DFT results

At the TASK level, Cu2 Lu1 in Imma (remark: not checked against measurements) shows a product ρλ of resistivity and mean free path (constant mean free path, along a) of 7.90 ×10⁻¹⁶ Ω m², a product ρλ of resistivity and mean free path (constant mean free path, along b) of 13.9 ×10⁻¹⁶ Ω m², a product ρλ of resistivity and mean free path (constant mean free path, along c) of 14.3 ×10⁻¹⁶ Ω m² and a product ρλ of resistivity and mean free path (constant mean free path, averaged over directions) of 11.2 ×10⁻¹⁶ Ω m².

According to ωB97M-V/SMD//B3LYP-D4, the aqueous scission of the silicon–germanium bond in SiH(OH)2-GeH3 (a molecular model for SiGe) by HF in the presence of H3O⁺ (3 further explicit waters, etchant at 1 mol/L, its parts already together, associative path) (remark: this method missed its lab check) has an electronic energy of the reactant complex relative to the separated reactants of -36.8 kJ/mol, an electronic energy of the first transition state relative to the separated reactants (Si-F forms and H transfer) of -4.3 kJ/mol, an electronic energy of the first intermediate relative to the separated reactants (adduct) of -22.0 kJ/mol, an electronic energy of the second transition state relative to the separated reactants (Si-Ge breaks) of 8.0 kJ/mol, an electronic energy of the second intermediate relative to the separated reactants (with the bond broken and a new group on the center) of -8.7 kJ/mol and an electronic energy of the third transition state relative to the separated reactants (2 H transfers) of -4.1 kJ/mol.

According to RPBE on r²SCAN geometries, migration of the Ge interstitial in titanium carbosilicide in P63/mmc (remark: not checked against measurements) has a migration barrier (within the (001) plane) of 0.57 eV, a upper bound on the migration barrier (in all three dimensions) of 9.17 eV and a solution energy at the highest saddle (against bulk Ge) of 1.64 eV.

According to r²SCAN molecular dynamics, one impact of a neutral 15 eV Ar atom on F/Si(100)-(2×1) (two F per dimer, one on each atom) (incident along the normal, aimed at a point 0.1 Å from the middle of the widest gap between the top atoms, on a line that passes 1.89 Å from Si 1.2 Å below the top and 0.15 Å from Si 2.5 Å below the top, slab at 0 K, depths below the host's highest atom, negative above it) (remark: one trajectory, not a mean) has a kinetic energy of the slab (at 518.6 fs) of 2.83 eV.

At the rev-vdW-DF2 on r²SCAN+rVV10 geometries level, the reaction Si-O + NH3 → Si-NH2 + H-O of one molecule with one Si-O bond in amorphous HfSiO4 (mean over 3 typical bonds) (remark: the same calculation in r2SCAN+rVV10 missed its lab check on reaction energies; a learned potential made the glass; the search is unsure in glasses with a metal; at some sites the attacked bond doesn't fully break; at some sites the search may have missed a lower form) shows a reaction energy (from the free gas and the empty glass, negative if favourable) of 0.22 eV.

At the optB88-vdW//rev-vdW-DF2 level, CH2CH2NCH2(ads) → CH2CHNCH2(ads) + H(ads) on Al-terminated Ni2Al3(10-11) (remark: the same calculation in rev-vdW-DF2 missed its lab check) shows an activation barrier from the adsorbed reactant of 0.39 eV.

At the DD-RSH-CAM level, an Ir substitutional on B (Ir_B) in c-boron monophosphide shows a highest stable charge of 2 e.

At the optB88-vdW//rev-vdW-DF2 level, the bond scission CH3CH2I(a) → CH3CHI(a) + H(a) on Mo(110) with an ethylbenzene adlayer of 1.7 molecules/nm² (1.75 nm² cell, PhEt: ethylbenzene) (remark: the same calculation in rev-vdW-DF2 missed its lab check on clean surfaces' barriers; the barrier may be far too high, as the path may not begin at the reactant's lowest pose; the layer rearranges into a higher form than its reference, and a lower one may exist; the search may have missed a lower arrangement of the layer; the path may rise further; only an estimate, as no saddle converged; further bonds break past the saddle; the top lies below the separated reactants or products) shows an activation barrier from the adsorbed reactant of 0.57 eV.